Simulation summary

[optB88-vdW//rev-vdW-DF2] CH3C(C)N adsorbed on Al/Ni-terminated NiAl(110) (remark: the same calculation in rev-vdW-DF2 missed its lab check): E_f [CH4(g)/NH3(g)/H2(g) reference] = 3.83 eV
[PBEsol ΔSCF on r²SCAN+rVV10 geometries] Mo(110), with half a layer of O in threefold hollows (2×1), Mg atom (bonded to 6 C, and to 2 O of the surface) of intact adsorbed MgCp2, coverage 0.89 per nm² (remark: its lab check passed, but had no case like this; partly dissociated, with a bond stretched by over 18%; its calibration, in a metal, may not carry over): binding energy Eb of the magnesium 2p3/2 level with respect to the Fermi energy after calibration to one experimental line = 50.48 eV
[RPBE//r²SCAN+rVV10] amorphous SiO2 with 4.1×10¹⁴ F atoms/cm², ligand transfer F* + Hacac → acac* + HF, which hands acac to a top Si atom (originally bonded to 3 O and 1 F), simulation cell with a 1.45 nm² cross-section parallel to the surface (remark: not checked against measurements; one patch of a glass that a learned potential made): adsorption energy E_ads prior to reaction, with negative values for exothermic adsorption = 0.40 eV, reaction energy ΔE = E(separated products) − E(separated reactants) = 1.43 eV, energy change from the separated reactants to the products as adsorbed, desorption not included = 1.10 eV, E_des(product) = 0.32 eV
[r²SCAN] ZrO2 (Pca21), interstitial Mg (remark: this charge state isn't settled): net atomic charge of Mg from Bader analysis, defect charge state -2 = 1.72 e
[RPA@PBEsol//r²SCAN+rVV10] SiH4 adsorbed on fluorinated monoclinic HfO2(001), with 7.6 bridging F per nm², coverage 0.95 per nm², intact (remark: not checked against measurements; one of several forms of this termination; the surface is metastable, as it has a lower form): adsorbate binding energy Eb (more negative = stronger binding) = -0.33 eV
[HISS] an O vacancy with added S near the interface of amorphous HfO2 on amorphous InGaZnO4, 0.8 Å into the amorphous InGaZnO4 from interface 1 (remark: one site in one model; a nearby site is lower; a lower state of another sort isn't counted; includes a wider rearrangement of the stack; a lower structure may be missing; the passivant doesn't stay bonded at the defect; not checked against measurements): energy gain on capture of a free S atom (positive if bound), Fermi level at the a-InGaZnO4 valence band maximum = 7.99 eV, detachment energy of sulfur as a free atom when the Fermi level lies at midgap of amorphous InGaZnO4 = 4.44 eV
[DFT-LDA] planar-constrained hexagonal h-Al0.67Sc0.33N with 12.5% of the cations replaced by Lu, zero pressure, one Al26Sc16Lu6N48 SQS (remark: the same calculation in HSE06 missed its lab check): computed band gap Eg (counting any defect levels) = 0.98 eV
[transition-state theory on r²SCAN+rVV10] pristine TiN(100), reaction SiPh(OMe)3 → C9H13O3Si* + H* (by C-H scission, with the H going to the surface's N; SiPh(OMe)3 = trimethoxy(phenyl)silane), in-plane cell area 1.16 nm², pressure of the gas 10 Pa (remark: this method missed its lab check on sticking probabilities; crowded by its periodic images; with estimated vibrations): log10 of the attempt frequency for reaction from the adsorbed state in s⁻¹ at 250 °C = 13.5, decadic logarithm of the rate coefficient in s⁻¹ for reaction out of the adsorbed state at 250 °C = 1.0
[r²SCAN-D4//ωB97X-D3(BJ)] gaseous PtBr2, name: platinum dibromide (remark: the singlet is spin-contaminated, so the true gap is probably about twice this): singlet–triplet electronic energy gap (ES − ET) = 0.22 eV
[binary-encounter-Bethe (BEB) theory on Hartree-Fock orbitals with an ωB97M-V threshold] gaseous MoO2H, name: hydridodioxomolybdenum (remark: not checked against measurements; Hartree-Fock's electronic state may differ from DFT's): peak electron-impact TICS = 7.13 Å², electron energy at the ionization cross section maximum = 90 eV
[DFT-LDA] CaTiO3 perovskite with 2 Y on Ti sites and 1 oxygen vacancy per 8 f.u., stress-free P1 cell, most stable ordering found, pseudocubic frame with a ≤ b ≤ c (remark: the same calculation in r2SCAN+rVV10 missed its lab check; the cell is polar, so this may be a frozen ferroelectric's response): ω_soft (E ∥ a) = 276 cm⁻¹, soft-mode frequency along the b axis = 173 cm⁻¹, soft-mode frequency along the c axis = 78 cm⁻¹, Δε_soft/ε_ion along a = 0.08, fraction of the b-axis ionic permittivity due to the soft mode = 0.07, relative weight of the soft mode in the phonon part of the permittivity (E ∥ c) = 0.08
[GGA-PBEsol] a single Cu adatom on Ru(0001) with Ni in a quarter of its top layer (remark: the same calculation in r2SCAN+rVV10 missed its lab check on metal adatoms; the added element's arrangement is assumed): adsorption energy relative to the free atom (negative = bound) = -3.541 eV
[PBEsol on r²SCAN+rVV10 geometries] freestanding Hf0.5Zr0.5O2 membrane with (101) faces and 8 cation layers, derived from the polar oIII polymorph (Pca2_1), polar axis c, Hf and Zr in alternate planes, at +3% biaxial strain, with 1 × (OH⁻ added on the positive face and H⁺ added on the negative face) per 39 Å² cell (remark: not checked against measurements): energy of the bulk counterpart under the same strain above the strain-free bulk P21/c phase = 119.9 meV per cation
[HSE] Si_3≡Si• defect near the interface of the Al2O3/SiO2/Si(001) stack, 0.5 Å deep in Si, interface 1, top SiO2/Si(001) interface (remark: one site in one model; this method failed its lab check): defect level (0/-1) above EV of silicon = 0.79 eV, E_CBM(Si) − ε(0/-1) = 0.34 eV, trap energy ET − EV for the 0/-1 transition, with respect to the a-SiO2 valence band = 4.60 eV, trap depth below the conduction band of amorphous SiO2, 0/-1 transition = 2.87 eV, trap energy ET − EV for the 0/-1 transition, with respect to the a-Al2O3 valence band = 4.21 eV, trap depth below the conduction band of amorphous Al2O3, 0/-1 transition = 1.23 eV
[r²SCAN] InGaZnO4 in a low-density amorphous state at 4.75 g/cm³, In atom (bonded to 5 O; 3.93 Å from the defect) at interstitial H (charge -1; as H on metal; nearest metals Ga at 1.6 Å, In at 2.9 Å, Zn at 2.9 Å, In at 3.1 Å and Zn at 3.1 Å) (remark: such values missed their lab check, which had only other elements; a learned potential made the glass; the structure isn't a minimum in HSE06; usually not the lowest form at this charge; includes a lasting rearrangement of the glass): C_Q(¹¹⁵In) = -162 MHz, electric field gradient asymmetry parameter = 0.38
[HSE06 on r²SCAN geometries] silicon (Si) (Fd-3m), 90° Shockley partial dislocation with an Cr interstitial, Burgers vector 1/6⟨112⟩, line along ⟨110⟩, glide plane (111), core structure: glide set, with the single-period reconstruction, one defect per 15.4 Å of line (remark: the same calculation in r2SCAN missed its lab check; the clean core has a lower form, which was corrected for): dislocation binding energy for a Fermi level 0.1 eV above the valence band maximum, positive if attractive = 0.47 eV, dislocation binding energy for a Fermi level 0.98 eV above the valence band maximum, positive if attractive = 0.61 eV